Simulation summary

crystal; space group; case; method; remark; surface energy per unit area [J/m^2]
tetragonal Al4GaP2As3(100) surface; I-4m2; film thickness 4.0 Å; GAM; doubtful: it includes the strain energy of another functional's geometry; 0.49
tetragonal Al5CuIr4(110) surface; P4/mmm; film thickness 8.4 Å; HISS; doubtful: it includes the strain energy of another functional's geometry; 2.15
tetragonal ordered Mg0.5Zn0.5Te(110) surface; I-42d; film thickness 20.0 Å; DFT (PBEsol); -; 0.35
RbAg3Te2; C2/m; (110) surface, 13.0 Å film; PET-OMat-S (machine-learned potential); -; 0.19
tetragonal HfSc2Mg(110) surface; P4/mmm; film thickness 11.3 Å; DFT (r2SCAN); -; 1.32
rhombohedral AlTa2C(11-20) surface; R3m; film thickness 4.6 Å; DFT (PBEsol); -; 3.01
tetragonal TiZrGe(001) surface; I4/mmm; film thickness 14.8 Å; DFT (PBEsol); -; 1.88
rhombohedral chromium gallium carbide (Cr2GaC); R3m; (11-20) surface, film thickness 4.2 Å; DFT (r2SCAN); doubtful: it includes the strain energy of another functional's geometry; 2.26
Mg3PtPd2; P4/mmm; (110) surface, 12.7 Å film; vdW-DF-cx; doubtful: it includes the strain energy of another functional's geometry; 1.56
tetragonal NbCs2Cl4I2(100) surface; I4/mmm; film thickness 15.4 Å; r2SCAN+SOC; doubtful: it includes the strain energy of another functional's geometry; 0.10
rhombohedral CoW(10-10) surface; R-3m; film thickness 3.9 Å; MACE-MPA-0 (machine-learned potential); -; 2.56
trigonal SnAuAs(11-20) surface; P3m1; film thickness 9.8 Å; DFT (PBEsol); -; 0.73
tetragonal AuRu4Sc5(110) surface; P4/mmm; film thickness 9.1 Å; DFT (r2SCAN); -; 1.93
rhombohedral PtCo3Rh(11-20) surface; R3m; film thickness 6.5 Å; MACE-MPA-0 (machine-learned potential); -; 2.16
Nb2WMoC4; P3m1; (11-20) surface, 4.4 Å film; DFT (PBEsol); -; 3.31
tetragonal Ni2YLa2B2N3(100) surface; I4/mmm; film thickness 7.3 Å; vdW-DF2; doubtful: it includes the strain energy of another functional's geometry; 1.28
trigonal TiCdTeO6(11-20) surface; P312; film thickness 7.7 Å; DFT (r2SCAN); -; 1.25
tetragonal ordered FeGa0.2Al0.8(101) surface; P4/mmm; film thickness 8.4 Å; MACE-MPA-0 (machine-learned potential); -; 1.94
Cu2AlTeSe2; Cmc21; (100) surface, 11.8 Å film; PET-MAD-S 1.6 (machine-learned potential); -; 0.35
orthorhombic Al5Ni2La(010) surface; Immm; film thickness 10.5 Å; hybrid DFT (HSE06); doubtful: it includes the strain energy of another functional's geometry; 1.69
monoclinic ordered Ga0.6Al0.4Sb(100) surface; C2; film thickness 9.7 Å; SOGGA; doubtful: it includes the strain energy of another functional's geometry; 0.70
orthorhombic platinum monogermanide(110) surface; -; film thickness 9.4 Å; HSE03; doubtful: it includes the strain energy of another functional's geometry; 1.34
NbMo2; P-3m1; (10-10) surface, 3.9 Å film; DFT (LDA); doubtful: it includes the strain energy of another functional's geometry; 3.31
monoclinic InAg2Sr2(010) surface; C2/c; film thickness 12.2 Å; DFT (r2SCAN); -; 0.74
orthorhombic MoTi3Si4(010) surface; Cmc21; film thickness 9.9 Å; r2SCAN+SOC; doubtful: it includes the strain energy of another functional's geometry; 2.43
orthorhombic CrCoAs2(100) surface; Pmn21; film thickness 3.5 Å; DFT (LDA); doubtful: it includes the strain energy of another functional's geometry; 1.15
Cd3ZnS2Te2; P3m1; (11-20) surface, 4.3 Å film; MACE-MPA-0+D3(BJ) (machine-learned potential); -; 0.34
Sc6Sn2Si; P-62m; (10-10) surface, 13.3 Å film; DFT (r2SCAN); -; 1.37
tetragonal Zn3Pt(100) surface; I4/mmm; film thickness 9.3 Å; DFT (PBEsol); -; 1.55
monoclinic Zn3NiY(001) surface; P21/m; film thickness 13.0 Å; HISS; doubtful: it includes the strain energy of another functional's geometry; 1.23
orthorhombic InZn2AgSr(010) surface; Imm2; film thickness 8.7 Å; MACE-MPA-0 (machine-learned potential); -; 0.62
Y2S3; Pnma; (010) surface, 3.8 Å film; r2SCAN+D3(BJ); -; 0.67